DFT results

Calculations on monoclinic LuO6Y3 [Cm] with GGA-PBEsol yield a formation energy per atom of -3.59 eV atom⁻¹. Calculations on In3Ga3As2PSb3 [Pm] with GGA-PBEsol yield a mean atomic volume of 27.9 A^3/atom. With r2SCAN+rVV10, we obtain for hexagonal NbSe2Te2W [P-6m2] a C44 of 14.35 GPa and a Poisson's ratio νH in the Hill approximation of 0.376. With DFT-LDA, we obtain for a neutral vacancy on the O sublattice (VO) (next to 2 Sc and 1 Sn) in monoclinic O8Sc4Sn [C2/m] (26-atom cell, from the pure elements) (remark: doubtful: it includes the strain energy of another functional's geometry) an energy of formation of 4.94 eV. Calculations on an atomically thin sheet of HSi3 with vdW-DF2 yield an ionization energy of 5.13 eV. Calculations on CsCl-type RuZr with GGA-PBE yield an average DOS within approximately ±0.4 eV of the Fermi level of 0.331 states/eV per atom. Calculations on monoclinic AgCu2Ni [P21/m] with r2SCAN+rVV10 yield an average DOS within approximately ±0.2 eV of the Fermi level of 0.497 states/eV per atom. Calculations on the (010) face of alpha-lead fluoride [Pnma] (7.7 Å film) with GGA-PBEsol yield an electron affinity (EA) of 2.26 eV. With GGA-PBE, we obtain for B2 NiMn [Pm-3m] an average DOS within approximately ±0.2 eV of the Fermi level of 0.777 states/eV per atom, a spin polarisation of the electronic states near the Fermi level of -66.76 % and a maximum site-projected spin moment of 3.349 μ_B. With GGA-PBE, we obtain for tetragonal CdPbSSe [I-4m2] (remark: doubtful: the gap is so narrow that the bands may be crossed or inverted) a calculated band gap of 0.03 eV. Calculations on an Ag-for-Cu substitution (AgCu) (site 3 of 3) in eta2-AlCu (1 in 15) with GGA-PBEsol yield a substitutional energy of 0.60 eV. Calculations on the (110) face of tetragonal Cl5Cs3K2 [P4/mmm] (11.5 Å film) with GGA-PBE yield a γ_surf of 0.13 J m⁻². Calculations on trigonal Ga2In2S2SeTe [P31m] with HSE06 hybrid DFT (remark: doubtful: it includes the strain energy of another functional's geometry) yield a mixing energy relative to InGaSSe and InGaSTe in the P-6m2 structure of -1.908 meV/atom. With r2SCAN meta-GGA, we obtain for half-Heusler PdSbSc a mh* (harmonic average over directions) of 0.265 m0, a G_VRH of 50.65 GPa, a Hill Young's modulus EH of 131.5 GPa, a C11 of 160.7 GPa, a C12 of 82.60 GPa and a C44 of 60.28 GPa. With GGA-PBE, we obtain for InAl2N3 [Cm] an a of 12.08 angstrom, a unit-cell parameter b of 3.255 angstrom, a c-axis length of 7.723 angstrom, a density of 4.768 g/cm³, a nearest-neighbor distance averaged over all atoms of 1.944 angstrom and an angle β between the conventional lattice vectors a and c of 104.7 degrees. With rSCAN, we obtain for a Sb-for-Te substitution (SbTe) in tetragonal GaLi5N2Te [P4/mmm] (1 in 4) a maximum site-projected spin moment of 0.205 μ_B.